Relaxed structures from a DFT study of an adlayer of CH3C on Al-terminated Ni2Al3(10-11)

They can include metastable forms and reference structures, such as a clean host or a free molecule. Learned potentials proposed many of the starting structures, and made any amorphous part.

A slab (Al60C2H3Ni30), relaxed in rev-vdW-DF2 with the first 50 atoms held:
95
Lattice="11.7163 0 0 -5.5533 10.3166 0 0 0 25" pbc="T T F"
Al 5.361 1.13 6
Al 1.908 3.193 6
Al -1.546 5.256 6
Al 6.716 7.32 6
Al 3.262 9.383 6
Al 2.685 0.572 6.107
Al 8.154 1.882 6.054
Al -0.769 2.635 6.107
Al 4.7 3.946 6.054
Al 7.493 4.698 6.107
Al 1.246 6.009 6.054
Al 4.039 6.762 6.107
Al -2.208 8.072 6.054
Al 0.585 8.825 6.107
Al 6.055 10.136 6.054
Ni 9.837 0.777 7.418
Ni 6.383 2.841 7.418
Ni 2.929 4.904 7.418
Ni -0.524 6.967 7.418
Ni -3.978 9.031 7.418
Ni 7.162 0.221 7.528
Ni 3.708 2.284 7.528
Ni 0.254 4.348 7.528
Ni -3.2 6.411 7.528
Ni 5.063 8.474 7.528
Al 2.598 0.427 8.839
Al -0.856 2.49 8.839
Al 7.407 4.553 8.839
Al 3.953 6.617 8.839
Al 0.499 8.68 8.839
Al 5.391 1.179 8.892
Al 8.184 1.932 8.946
Al 1.937 3.243 8.892
Al 4.73 3.995 8.946
Al -1.517 5.306 8.892
Al 1.276 6.059 8.946
Al 6.746 7.369 8.892
Al -2.178 8.122 8.946
Al 3.292 9.433 8.892
Al 6.085 10.185 8.946
Ni 7.074 0.074 10.257
Ni 3.62 2.138 10.257
Ni 0.166 4.201 10.257
Ni -3.287 6.264 10.257
Ni 4.975 8.328 10.257
Ni 0.945 1.582 10.366
Ni 9.207 3.645 10.366
Ni 5.753 5.708 10.366
Ni 2.299 7.771 10.366
Ni -1.155 9.835 10.366
Al 8.103 1.792 11.642
Al 4.645 3.858 11.642
Al 1.191 5.929 11.641
Al 6.01 10.049 11.641
Al 2.61 0.456 11.714
Al -0.841 2.504 11.71
Al 7.425 4.584 11.719
Al 3.958 6.636 11.71
Al -2.261 7.983 11.651
Al 0.519 8.704 11.714
Al 5.414 1.218 11.767
Al 1.956 3.284 11.768
Al -1.498 5.342 11.787
Al 6.768 7.402 11.787
Al 3.319 9.469 11.768
Ni 0.819 1.409 13.203
Ni 9.091 3.453 13.17
Ni 5.64 5.515 13.169
Ni -0.468 7.06 13.236
Ni 2.207 7.579 13.203
Ni -3.923 9.124 13.236
Ni -1.261 9.657 13.211
Ni 9.905 0.84 13.274
Ni 6.423 2.908 13.286
Ni 2.953 4.994 13.274
Al 8.012 1.605 14.424
Al 4.523 3.688 14.424
Al 1.039 5.75 14.434
Al -2.341 7.849 14.438
Al 5.925 9.83 14.434
Al 2.699 0.628 14.479
Al 5.346 1.103 14.483
Al -0.766 2.726 14.48
Al 1.876 3.18 14.47
Al 7.501 4.711 14.461
Al -1.635 5.283 14.494
Al 4.118 6.807 14.48
Al 6.783 7.254 14.495
Al 0.628 8.864 14.48
Al 3.265 9.35 14.47
C -3.277 6.278 15.414
C -3.23 6.351 16.967
H 8.017 5.474 17.445
H -2.196 6.401 17.351
H -3.756 7.24 17.36

A slab (Al60C10H15Ni30), relaxed in rev-vdW-DF2 with the first 50 atoms held:
115
Lattice="11.7163 0 0 -5.5533 10.3166 0 0 0 25" pbc="T T F"
Al 5.361 1.13 6
Al 1.908 3.193 6
Al -1.546 5.256 6
Al 6.716 7.32 6
Al 3.262 9.383 6
Al 2.685 0.572 6.107
Al 8.154 1.882 6.054
Al -0.769 2.635 6.107
Al 4.7 3.946 6.054
Al 7.493 4.698 6.107
Al 1.246 6.009 6.054
Al 4.039 6.762 6.107
Al -2.208 8.072 6.054
Al 0.585 8.825 6.107
Al 6.055 10.136 6.054
Ni 9.837 0.777 7.418
Ni 6.383 2.841 7.418
Ni 2.929 4.904 7.418
Ni -0.524 6.967 7.418
Ni -3.978 9.031 7.418
Ni 7.162 0.221 7.528
Ni 3.708 2.284 7.528
Ni 0.254 4.348 7.528
Ni -3.2 6.411 7.528
Ni 5.063 8.474 7.528
Al 2.598 0.427 8.839
Al -0.856 2.49 8.839
Al 7.407 4.553 8.839
Al 3.953 6.617 8.839
Al 0.499 8.68 8.839
Al 5.391 1.179 8.892
Al 8.184 1.932 8.946
Al 1.937 3.243 8.892
Al 4.73 3.995 8.946
Al -1.517 5.306 8.892
Al 1.276 6.059 8.946
Al 6.746 7.369 8.892
Al -2.178 8.122 8.946
Al 3.292 9.433 8.892
Al 6.085 10.185 8.946
Ni 7.074 0.074 10.257
Ni 3.62 2.138 10.257
Ni 0.166 4.201 10.257
Ni -3.287 6.264 10.257
Ni 4.975 8.328 10.257
Ni 0.945 1.582 10.366
Ni 9.207 3.645 10.366
Ni 5.753 5.708 10.366
Ni 2.299 7.771 10.366
Ni -1.155 9.835 10.366
Al 8.101 1.791 11.637
Al 4.647 3.854 11.637
Al 1.193 5.917 11.637
Al -2.261 7.981 11.637
Al 6.001 10.044 11.637
Al 2.616 0.456 11.707
Al -0.838 2.519 11.707
Al 7.425 4.583 11.707
Al 3.971 6.646 11.707
Al 0.517 8.709 11.707
Al 5.408 1.207 11.811
Al 1.954 3.27 11.811
Al -1.5 5.333 11.811
Al 6.763 7.397 11.811
Al 3.309 9.46 11.811
Ni 0.834 1.395 13.148
Ni 9.096 3.458 13.148
Ni 5.643 5.521 13.148
Ni 2.188 7.585 13.148
Ni -1.265 9.649 13.148
Ni 9.892 0.869 13.229
Ni 6.439 2.933 13.229
Ni 2.984 4.996 13.229
Ni -0.469 7.059 13.229
Ni -3.923 9.123 13.229
Al 8.007 1.635 14.436
Al 4.553 3.698 14.435
Al 1.098 5.761 14.436
Al -2.355 7.825 14.435
Al 5.907 9.887 14.436
Al 2.69 0.58 14.47
Al 5.353 1.104 14.517
Al -0.764 2.642 14.47
Al 1.899 3.167 14.516
Al 7.499 4.707 14.47
Al -1.555 5.23 14.517
Al 4.044 6.769 14.47
Al 6.707 7.293 14.516
Al 0.591 8.833 14.47
Al 3.253 9.357 14.517
C 7.093 0.053 15.449
C 3.638 2.118 15.449
C 0.184 4.178 15.449
C -3.269 6.245 15.449
C 4.992 8.305 15.449
C 7.156 0.133 17.002
C 3.704 2.2 17.001
C 0.247 4.255 17.002
C -3.205 6.329 17.001
C 5.056 8.382 17.001
H 8.101 0.579 17.364
H 6.346 0.744 17.434
H 4.653 2.64 17.361
H 2.899 2.817 17.433
H 1.175 4.736 17.365
H -0.586 4.831 17.438
H -2.247 6.748 17.362
H 7.721 6.968 17.429
H 5.984 8.862 17.364
H 4.224 8.961 17.437
H 3.623 1.208 17.478
H 0.213 3.257 17.473
H 8.404 5.341 17.481
H 5.018 7.385 17.473
H 1.527 9.456 17.477

A slab (Al60C10H15Ni30), relaxed in rev-vdW-DF2 with the first 50 atoms held:
115
Lattice="11.7163 0 0 -5.5533 10.3166 0 0 0 25" pbc="T T F"
Al 5.361 1.13 6
Al 1.908 3.193 6
Al -1.546 5.256 6
Al 6.716 7.32 6
Al 3.262 9.383 6
Al 2.685 0.572 6.107
Al 8.154 1.882 6.054
Al -0.769 2.635 6.107
Al 4.7 3.946 6.054
Al 7.493 4.698 6.107
Al 1.246 6.009 6.054
Al 4.039 6.762 6.107
Al -2.208 8.072 6.054
Al 0.585 8.825 6.107
Al 6.055 10.136 6.054
Ni 9.837 0.777 7.418
Ni 6.383 2.841 7.418
Ni 2.929 4.904 7.418
Ni -0.524 6.967 7.418
Ni -3.978 9.031 7.418
Ni 7.162 0.221 7.528
Ni 3.708 2.284 7.528
Ni 0.254 4.348 7.528
Ni -3.2 6.411 7.528
Ni 5.063 8.474 7.528
Al 2.598 0.427 8.839
Al -0.856 2.49 8.839
Al 7.407 4.553 8.839
Al 3.953 6.617 8.839
Al 0.499 8.68 8.839
Al 5.391 1.179 8.892
Al 8.184 1.932 8.946
Al 1.937 3.243 8.892
Al 4.73 3.995 8.946
Al -1.517 5.306 8.892
Al 1.276 6.059 8.946
Al 6.746 7.369 8.892
Al -2.178 8.122 8.946
Al 3.292 9.433 8.892
Al 6.085 10.185 8.946
Ni 7.074 0.074 10.257
Ni 3.62 2.138 10.257
Ni 0.166 4.201 10.257
Ni -3.287 6.264 10.257
Ni 4.975 8.328 10.257
Ni 0.945 1.582 10.366
Ni 9.207 3.645 10.366
Ni 5.753 5.708 10.366
Ni 2.299 7.771 10.366
Ni -1.155 9.835 10.366
Al 8.101 1.791 11.637
Al 4.647 3.854 11.637
Al 1.193 5.917 11.637
Al -2.261 7.981 11.637
Al 6.001 10.044 11.637
Al 2.616 0.456 11.708
Al -0.838 2.519 11.707
Al 7.425 4.583 11.707
Al 3.971 6.646 11.708
Al 0.517 8.709 11.707
Al 5.408 1.207 11.811
Al 1.954 3.269 11.811
Al -1.5 5.333 11.811
Al 6.762 7.396 11.811
Al 3.308 9.46 11.811
Ni 0.834 1.394 13.148
Ni 9.096 3.459 13.148
Ni 5.643 5.521 13.148
Ni 2.188 7.585 13.148
Ni -1.265 9.648 13.148
Ni 9.893 0.868 13.229
Ni 6.438 2.933 13.229
Ni 2.984 4.995 13.228
Ni -0.469 7.059 13.229
Ni -3.924 9.123 13.229
Al 8.008 1.636 14.434
Al 4.551 3.697 14.436
Al 1.099 5.761 14.436
Al -2.355 7.825 14.434
Al 5.905 9.886 14.437
Al 2.689 0.578 14.47
Al 5.352 1.103 14.516
Al -0.764 2.643 14.469
Al 1.899 3.166 14.516
Al 7.499 4.707 14.47
Al -1.555 5.23 14.517
Al 4.042 6.766 14.47
Al 6.706 7.293 14.516
Al 0.592 8.835 14.47
Al 3.253 9.357 14.517
C 7.092 0.058 15.449
C 3.636 2.114 15.449
C 0.184 4.178 15.449
C -3.27 6.247 15.449
C 4.988 8.3 15.449
C 7.157 0.149 17
C 3.7 2.189 17.001
C 0.248 4.255 17.002
C -3.204 6.336 17
C 5.048 8.368 17.002
H 8.14 0.503 17.361
H 6.411 0.845 17.42
H 2.847 2.735 17.439
H 4.61 2.702 17.364
H 1.184 4.719 17.364
H -0.574 4.848 17.436
H -2.237 6.734 17.359
H 7.736 6.995 17.425
H 4.154 8.838 17.445
H 5.914 8.949 17.37
H 3.7 1.19 17.47
H 0.193 3.259 17.474
H 8.383 5.353 17.485
H 5.129 7.368 17.462
H 1.427 9.491 17.488

A slab (Al60C12H18Ni30), relaxed in rev-vdW-DF2 with the first 50 atoms held:
120
Lattice="11.7163 0 0 -5.5533 10.3166 0 0 0 25" pbc="T T F"
Al 5.361 1.13 6
Al 1.908 3.193 6
Al -1.546 5.256 6
Al 6.716 7.32 6
Al 3.262 9.383 6
Al 2.685 0.572 6.107
Al 8.154 1.882 6.054
Al -0.769 2.635 6.107
Al 4.7 3.946 6.054
Al 7.493 4.698 6.107
Al 1.246 6.009 6.054
Al 4.039 6.762 6.107
Al -2.208 8.072 6.054
Al 0.585 8.825 6.107
Al 6.055 10.136 6.054
Ni 9.837 0.777 7.418
Ni 6.383 2.841 7.418
Ni 2.929 4.904 7.418
Ni -0.524 6.967 7.418
Ni -3.978 9.031 7.418
Ni 7.162 0.221 7.528
Ni 3.708 2.284 7.528
Ni 0.254 4.348 7.528
Ni -3.2 6.411 7.528
Ni 5.063 8.474 7.528
Al 2.598 0.427 8.839
Al -0.856 2.49 8.839
Al 7.407 4.553 8.839
Al 3.953 6.617 8.839
Al 0.499 8.68 8.839
Al 5.391 1.179 8.892
Al 8.184 1.932 8.946
Al 1.937 3.243 8.892
Al 4.73 3.995 8.946
Al -1.517 5.306 8.892
Al 1.276 6.059 8.946
Al 6.746 7.369 8.892
Al -2.178 8.122 8.946
Al 3.292 9.433 8.892
Al 6.085 10.185 8.946
Ni 7.074 0.074 10.257
Ni 3.62 2.138 10.257
Ni 0.166 4.201 10.257
Ni -3.287 6.264 10.257
Ni 4.975 8.328 10.257
Ni 0.945 1.582 10.366
Ni 9.207 3.645 10.366
Ni 5.753 5.708 10.366
Ni 2.299 7.771 10.366
Ni -1.155 9.835 10.366
Al 8.121 1.776 11.639
Al 4.643 3.848 11.638
Al 1.18 5.928 11.631
Al 2.623 0.457 11.747
Al -0.847 2.51 11.691
Al 7.421 4.567 11.678
Al 3.97 6.654 11.697
Al -2.283 7.99 11.66
Al 0.51 8.716 11.705
Al 6.016 10.009 11.709
Al 5.417 1.202 11.808
Al 1.954 3.284 11.786
Al -1.503 5.339 11.801
Al 6.77 7.388 11.836
Al 3.316 9.465 11.811
Ni 0.852 1.443 13.06
Ni 9.105 3.448 13.135
Ni 5.642 5.53 13.127
Ni 2.176 7.592 13.131
Ni 6.452 2.928 13.207
Ni 2.975 5.006 13.193
Ni -0.485 7.079 13.245
Ni -1.256 9.66 13.155
Ni 9.949 0.847 13.275
Ni -3.92 9.086 13.281
Al 8.029 1.631 14.42
Al 4.591 3.759 14.432
Al 7.502 4.721 14.403
Al 1.103 5.783 14.432
Al 2.694 0.671 14.54
Al 5.353 1.132 14.517
Al -0.727 2.641 14.456
Al 1.907 3.203 14.489
Al -1.548 5.223 14.486
Al 4.006 6.732 14.462
Al -2.367 7.827 14.513
Al 0.599 8.864 14.469
Al 3.278 9.344 14.51
Al 6.663 7.322 14.582
Al 5.953 9.962 14.713
C 7.093 0.088 15.443
C 3.665 2.257 15.436
C 0.166 4.215 15.43
C -3.281 6.199 15.441
C 4.889 8.24 15.469
C -3.963 9.678 15.464
C -3.588 9.09 16.82
H -2.526 8.757 16.913
C 7.177 0.2 16.991
C 3.654 2.309 16.987
C 0.197 4.305 16.983
C 8.529 5.911 16.969
C 4.799 8.263 17.023
H 8.777 4.853 17.176
H -4.202 8.242 17.16
H 8.218 0.184 17.361
H 6.738 1.14 17.372
H 2.927 1.607 17.428
H 4.635 2.064 17.429
H 3.393 3.312 17.372
H 1.186 4.056 17.404
H -0.047 5.318 17.351
H 3.756 8.229 17.384
H -0.524 3.619 17.46
H 7.583 6.105 17.502
H -2.415 6.512 17.479
H 5.308 7.402 17.491
H 5.252 9.17 17.465
H 1.096 9.696 17.507
H -3.704 9.881 17.586

A slab (Al60C12H18Ni30), relaxed in rev-vdW-DF2 with the first 50 atoms held:
120
Lattice="11.7163 0 0 -5.5533 10.3166 0 0 0 25" pbc="T T F"
Al 5.361 1.13 6
Al 1.908 3.193 6
Al -1.546 5.256 6
Al 6.716 7.32 6
Al 3.262 9.383 6
Al 2.685 0.572 6.107
Al 8.154 1.882 6.054
Al -0.769 2.635 6.107
Al 4.7 3.946 6.054
Al 7.493 4.698 6.107
Al 1.246 6.009 6.054
Al 4.039 6.762 6.107
Al -2.208 8.072 6.054
Al 0.585 8.825 6.107
Al 6.055 10.136 6.054
Ni 9.837 0.777 7.418
Ni 6.383 2.841 7.418
Ni 2.929 4.904 7.418
Ni -0.524 6.967 7.418
Ni -3.978 9.031 7.418
Ni 7.162 0.221 7.528
Ni 3.708 2.284 7.528
Ni 0.254 4.348 7.528
Ni -3.2 6.411 7.528
Ni 5.063 8.474 7.528
Al 2.598 0.427 8.839
Al -0.856 2.49 8.839
Al 7.407 4.553 8.839
Al 3.953 6.617 8.839
Al 0.499 8.68 8.839
Al 5.391 1.179 8.892
Al 8.184 1.932 8.946
Al 1.937 3.243 8.892
Al 4.73 3.995 8.946
Al -1.517 5.306 8.892
Al 1.276 6.059 8.946
Al 6.746 7.369 8.892
Al -2.178 8.122 8.946
Al 3.292 9.433 8.892
Al 6.085 10.185 8.946
Ni 7.074 0.074 10.257
Ni 3.62 2.138 10.257
Ni 0.166 4.201 10.257
Ni -3.287 6.264 10.257
Ni 4.975 8.328 10.257
Ni 0.945 1.582 10.366
Ni 9.207 3.645 10.366
Ni 5.753 5.708 10.366
Ni 2.299 7.771 10.366
Ni -1.155 9.835 10.366
Al 8.076 1.803 11.639
Al -2.248 7.975 11.631
Al 5.996 10.039 11.638
Al 2.623 0.46 11.697
Al -0.85 2.51 11.678
Al 4.607 3.851 11.709
Al 7.42 4.571 11.691
Al 1.21 5.904 11.66
Al 3.967 6.653 11.747
Al 0.525 8.707 11.705
Al 5.408 1.216 11.811
Al 1.942 3.273 11.836
Al -1.495 5.334 11.801
Al 6.773 7.404 11.787
Al 3.299 9.466 11.808
Ni 0.841 1.399 13.127
Ni 9.082 3.462 13.135
Ni 5.675 5.561 13.061
Ni -1.254 9.642 13.131
Ni 9.882 0.88 13.207
Ni -0.444 7.055 13.245
Ni 2.193 7.599 13.155
Ni -3.91 9.119 13.193
Ni 6.392 2.972 13.275
Ni 2.95 4.981 13.281
Al 7.992 1.653 14.419
Al -0.753 2.653 14.403
Al -2.338 7.84 14.432
Al 5.943 9.952 14.432
Al 2.675 0.528 14.463
Al 5.321 1.125 14.511
Al 7.479 4.74 14.455
Al -1.575 5.239 14.486
Al 1.106 5.752 14.513
Al 4.123 6.816 14.541
Al 6.724 7.324 14.49
Al 0.613 8.855 14.469
Al 3.268 9.376 14.515
Al 1.935 3.147 14.581
Al 4.596 3.773 14.713
C 7.085 0.093 15.442
C 0.105 4.176 15.441
C -3.277 6.274 15.43
C 5.057 8.425 15.435
C 3.584 2.02 15.47
C 3.492 5.224 15.465
C 2.799 5.273 16.822
H 2.003 6.051 16.917
C 7.156 0.212 16.991
C 3.646 1.952 17.023
C -0.193 4.121 16.97
C -3.213 6.351 16.983
C 5.102 8.447 16.987
H -1.243 3.842 17.177
H 2.341 4.33 17.159
H 8.189 0.364 17.355
H 4.104 1.013 17.385
H 6.572 1.065 17.379
H -2.189 6.536 17.354
H -3.837 7.162 17.394
H 4.782 7.49 17.433
H 6.116 8.649 17.375
H 4.453 9.228 17.42
H 2.647 1.998 17.491
H 4.235 2.776 17.466
H 0.424 3.377 17.501
H -0.025 5.085 17.481
H 8.161 5.42 17.467
H 1.223 9.629 17.505
H 3.551 5.542 17.587

A slab (Al60C12H18Ni30), relaxed in rev-vdW-DF2 with the first 50 atoms held:
120
Lattice="11.7163 0 0 -5.5533 10.3166 0 0 0 25" pbc="T T F"
Al 5.361 1.13 6
Al 1.908 3.193 6
Al -1.546 5.256 6
Al 6.716 7.32 6
Al 3.262 9.383 6
Al 2.685 0.572 6.107
Al 8.154 1.882 6.054
Al -0.769 2.635 6.107
Al 4.7 3.946 6.054
Al 7.493 4.698 6.107
Al 1.246 6.009 6.054
Al 4.039 6.762 6.107
Al -2.208 8.072 6.054
Al 0.585 8.825 6.107
Al 6.055 10.136 6.054
Ni 9.837 0.777 7.418
Ni 6.383 2.841 7.418
Ni 2.929 4.904 7.418
Ni -0.524 6.967 7.418
Ni -3.978 9.031 7.418
Ni 7.162 0.221 7.528
Ni 3.708 2.284 7.528
Ni 0.254 4.348 7.528
Ni -3.2 6.411 7.528
Ni 5.063 8.474 7.528
Al 2.598 0.427 8.839
Al -0.856 2.49 8.839
Al 7.407 4.553 8.839
Al 3.953 6.617 8.839
Al 0.499 8.68 8.839
Al 5.391 1.179 8.892
Al 8.184 1.932 8.946
Al 1.937 3.243 8.892
Al 4.73 3.995 8.946
Al -1.517 5.306 8.892
Al 1.276 6.059 8.946
Al 6.746 7.369 8.892
Al -2.178 8.122 8.946
Al 3.292 9.433 8.892
Al 6.085 10.185 8.946
Ni 7.074 0.074 10.257
Ni 3.62 2.138 10.257
Ni 0.166 4.201 10.257
Ni -3.287 6.264 10.257
Ni 4.975 8.328 10.257
Ni 0.945 1.582 10.366
Ni 9.207 3.645 10.366
Ni 5.753 5.708 10.366
Ni 2.299 7.771 10.366
Ni -1.155 9.835 10.366
Al 4.645 3.869 11.618
Al 1.2 5.92 11.619
Al -2.271 7.976 11.633
Al 5.982 10.057 11.637
Al 2.608 0.464 11.694
Al 8.09 1.793 11.686
Al -0.845 2.526 11.716
Al 3.989 6.645 11.71
Al 0.521 8.717 11.701
Al 5.396 1.21 11.779
Al 1.957 3.276 11.798
Al 7.456 4.616 11.769
Al -1.494 5.327 11.829
Al 6.752 7.405 11.809
Al 3.314 9.466 11.802
Ni 0.831 1.408 13.146
Ni 6.405 2.92 13.112
Ni 2.194 7.587 13.128
Ni -1.275 9.658 13.113
Ni 9.879 0.877 13.223
Ni 9.117 3.469 13.227
Ni 3.004 5.001 13.21
Ni 5.671 5.501 13.205
Ni -0.474 7.064 13.202
Ni -3.944 9.149 13.202
Al 4.571 3.678 14.412
Al 1.102 5.769 14.383
Al -2.335 7.908 14.428
Al 5.883 9.904 14.439
Al 2.682 0.579 14.465
Al 5.337 1.097 14.476
Al -0.745 2.659 14.505
Al 1.917 3.177 14.486
Al 4.051 6.777 14.463
Al 6.715 7.322 14.511
Al 0.564 8.794 14.461
Al 3.228 9.372 14.505
Al 7.953 1.621 14.551
Al -1.584 5.28 14.562
Al 7.472 4.693 14.689
C 6.989 0.002 15.449
C 3.607 2.13 15.427
C 0.23 4.222 15.425
C -3.261 6.418 15.44
C 4.937 8.337 15.444
C 8.478 3.223 15.511
C 9.22 3.224 16.834
H 10.004 2.438 16.934
C 0.527 4.373 16.946
C 6.987 0.077 17
C 3.662 2.232 16.977
C -3.251 6.556 16.99
C 4.936 8.428 16.996
H -2.023 4.176 17.123
H 1.586 4.631 17.14
H 3.863 3.26 17.331
H -3.679 7.517 17.33
H 7.152 1.104 17.372
H 4.447 1.597 17.419
H 2.712 1.925 17.449
H -0.066 5.171 17.425
H -2.231 6.518 17.416
H 4.01 8.018 17.438
H 5.019 9.469 17.363
H 0.478 10.052 17.434
H 0.326 3.451 17.517
H 7.888 5.761 17.495
H 5.767 7.871 17.459
H 2.218 9.767 17.457
H 8.481 2.996 17.627

A slab (Al60C14H21Ni30), relaxed in rev-vdW-DF2 with the first 50 atoms held:
125
Lattice="11.7163 0 0 -5.5533 10.3166 0 0 0 25" pbc="T T F"
Al 5.361 1.13 6
Al 1.908 3.193 6
Al -1.546 5.256 6
Al 6.716 7.32 6
Al 3.262 9.383 6
Al 2.685 0.572 6.107
Al 8.154 1.882 6.054
Al -0.769 2.635 6.107
Al 4.7 3.946 6.054
Al 7.493 4.698 6.107
Al 1.246 6.009 6.054
Al 4.039 6.762 6.107
Al -2.208 8.072 6.054
Al 0.585 8.825 6.107
Al 6.055 10.136 6.054
Ni 9.837 0.777 7.418
Ni 6.383 2.841 7.418
Ni 2.929 4.904 7.418
Ni -0.524 6.967 7.418
Ni -3.978 9.031 7.418
Ni 7.162 0.221 7.528
Ni 3.708 2.284 7.528
Ni 0.254 4.348 7.528
Ni -3.2 6.411 7.528
Ni 5.063 8.474 7.528
Al 2.598 0.427 8.839
Al -0.856 2.49 8.839
Al 7.407 4.553 8.839
Al 3.953 6.617 8.839
Al 0.499 8.68 8.839
Al 5.391 1.179 8.892
Al 8.184 1.932 8.946
Al 1.937 3.243 8.892
Al 4.73 3.995 8.946
Al -1.517 5.306 8.892
Al 1.276 6.059 8.946
Al 6.746 7.369 8.892
Al -2.178 8.122 8.946
Al 3.292 9.433 8.892
Al 6.085 10.185 8.946
Ni 7.074 0.074 10.257
Ni 3.62 2.138 10.257
Ni 0.166 4.201 10.257
Ni -3.287 6.264 10.257
Ni 4.975 8.328 10.257
Ni 0.945 1.582 10.366
Ni 9.207 3.645 10.366
Ni 5.753 5.708 10.366
Ni 2.299 7.771 10.366
Ni -1.155 9.835 10.366
Al 4.662 3.842 11.635
Al 1.173 5.926 11.635
Al 2.615 0.456 11.732
Al 8.136 1.758 11.664
Al -0.838 2.518 11.732
Al 7.425 4.567 11.677
Al 3.971 6.647 11.684
Al -2.308 7.997 11.665
Al 0.502 8.703 11.677
Al 5.988 10.025 11.721
Al 5.425 1.209 11.791
Al 1.966 3.29 11.771
Al -1.507 5.35 11.792
Al 6.759 7.392 11.831
Al 3.305 9.455 11.831
Ni 0.872 1.46 13.043
Ni 9.118 3.467 13.12
Ni 5.653 5.524 13.123
Ni 2.185 7.596 13.123
Ni -1.269 9.672 13.119
Ni 6.5 2.91 13.233
Ni 2.989 5.004 13.178
Ni -0.519 7.103 13.233
Ni 9.908 0.812 13.29
Ni -3.982 9.109 13.29
Al 4.612 3.758 14.425
Al 7.527 4.718 14.41
Al 1.123 5.843 14.424
Al 4.015 6.721 14.45
Al 0.587 8.864 14.409
Al 2.691 0.687 14.535
Al 5.354 1.133 14.481
Al -0.67 2.696 14.534
Al 1.927 3.226 14.484
Al -1.54 5.252 14.481
Al 8.081 1.627 14.55
Al 6.657 7.317 14.586
Al -2.398 7.887 14.551
Al 3.288 9.33 14.585
Al 5.979 10.008 14.914
C 7.019 0.059 15.439
C 10.242 1.152 15.421
C 3.681 2.257 15.425
C 0.243 4.311 15.425
C -3.275 6.208 15.439
C -3.839 9.563 15.421
C 4.9 8.203 15.489
C 9.645 1.202 16.838
C -3.52 9.062 16.84
H 8.859 1.981 16.987
C 3.711 2.321 16.976
C 0.287 4.369 16.976
C 8.531 5.896 16.965
C 4.838 8.101 17.045
H -2.463 8.744 16.997
C 1.147 10.305 16.964
H 9.204 0.261 17.198
H 8.784 4.835 17.156
H -4.14 8.227 17.197
H 0.093 10.023 17.155
H 3.147 1.498 17.447
H 4.737 2.272 17.381
H 3.277 3.258 17.367
H -0.166 3.481 17.448
H 1.319 4.435 17.365
H -0.245 5.247 17.381
H 5.315 7.181 17.431
H 3.801 8.081 17.429
H 6.859 0.947 17.488
H 7.582 6.077 17.499
H -2.417 6.492 17.488
H 1.757 9.557 17.498
H 10.446 1.468 17.551
H 5.338 8.944 17.555
H -3.675 9.894 17.552

A slab (Al60C14H21Ni30), relaxed in rev-vdW-DF2 with the first 50 atoms held:
125
Lattice="11.7163 0 0 -5.5533 10.3166 0 0 0 25" pbc="T T F"
Al 5.361 1.13 6
Al 1.908 3.193 6
Al -1.546 5.256 6
Al 6.716 7.32 6
Al 3.262 9.383 6
Al 2.685 0.572 6.107
Al 8.154 1.882 6.054
Al -0.769 2.635 6.107
Al 4.7 3.946 6.054
Al 7.493 4.698 6.107
Al 1.246 6.009 6.054
Al 4.039 6.762 6.107
Al -2.208 8.072 6.054
Al 0.585 8.825 6.107
Al 6.055 10.136 6.054
Ni 9.837 0.777 7.418
Ni 6.383 2.841 7.418
Ni 2.929 4.904 7.418
Ni -0.524 6.967 7.418
Ni -3.978 9.031 7.418
Ni 7.162 0.221 7.528
Ni 3.708 2.284 7.528
Ni 0.254 4.348 7.528
Ni -3.2 6.411 7.528
Ni 5.063 8.474 7.528
Al 2.598 0.427 8.839
Al -0.856 2.49 8.839
Al 7.407 4.553 8.839
Al 3.953 6.617 8.839
Al 0.499 8.68 8.839
Al 5.391 1.179 8.892
Al 8.184 1.932 8.946
Al 1.937 3.243 8.892
Al 4.73 3.995 8.946
Al -1.517 5.306 8.892
Al 1.276 6.059 8.946
Al 6.746 7.369 8.892
Al -2.178 8.122 8.946
Al 3.292 9.433 8.892
Al 6.085 10.185 8.946
Ni 7.074 0.074 10.257
Ni 3.62 2.138 10.257
Ni 0.166 4.201 10.257
Ni -3.287 6.264 10.257
Ni 4.975 8.328 10.257
Ni 0.945 1.582 10.366
Ni 9.207 3.645 10.366
Ni 5.753 5.708 10.366
Ni 2.299 7.771 10.366
Ni -1.155 9.835 10.366
Al 4.669 3.836 11.64
Al 1.176 5.922 11.632
Al 2.615 0.46 11.741
Al 8.137 1.742 11.695
Al -0.838 2.519 11.731
Al 7.419 4.561 11.671
Al 3.967 6.64 11.675
Al -2.305 8.004 11.656
Al 0.506 8.716 11.69
Al 6.006 10.018 11.711
Al 5.427 1.208 11.802
Al 1.97 3.288 11.774
Al -1.504 5.352 11.78
Al 6.764 7.394 11.83
Al 3.313 9.445 11.836
Ni 0.863 1.469 13.052
Ni 9.125 3.481 13.084
Ni 5.655 5.528 13.122
Ni 2.173 7.594 13.118
Ni -1.271 9.669 13.134
Ni 2.991 5.002 13.178
Ni -0.507 7.088 13.214
Ni 9.944 0.779 13.27
Ni 6.519 2.907 13.251
Ni -3.963 9.117 13.307
Al 4.619 3.754 14.419
Al 7.531 4.725 14.406
Al 1.13 5.838 14.428
Al 4.014 6.741 14.417
Al 0.56 8.839 14.443
Al 2.696 0.694 14.543
Al 5.388 1.124 14.495
Al -0.7 2.704 14.548
Al 1.923 3.224 14.486
Al -1.532 5.246 14.468
Al -2.38 7.858 14.516
Al 8.138 1.667 14.641
Al 6.657 7.336 14.572
Al 3.237 9.336 14.592
Al 5.905 10.015 14.855
C 7.024 0.029 15.447
C 10.033 1.268 15.432
C 3.693 2.26 15.425
C 0.239 4.312 15.427
C -3.265 6.217 15.433
C 4.881 8.211 15.481
C -3.956 9.68 15.453
C -3.561 9.1 16.811
C 9.99 0.933 16.945
H -2.494 8.774 16.889
C 6.809 0.046 16.992
C 3.717 2.334 16.975
C 0.263 4.363 16.979
C -3.164 5.919 16.959
C 4.824 7.957 17.023
H 9.389 0.051 17.208
H 8.81 4.861 17.159
H -4.16 8.245 17.159
H 5.217 6.958 17.295
H 0.191 10.237 17.265
H 10.996 0.766 17.377
H 3.133 1.527 17.449
H 4.74 2.267 17.386
H 3.301 3.284 17.358
H -0.254 3.503 17.439
H 1.29 4.363 17.384
H -0.22 5.272 17.378
H 3.793 7.986 17.42
H 7.137 0.988 17.467
H 9.555 1.779 17.508
H 7.605 6.102 17.496
H -2.397 6.525 17.471
H 1.795 9.551 17.511
H 5.401 8.687 17.611
H -3.669 9.89 17.579
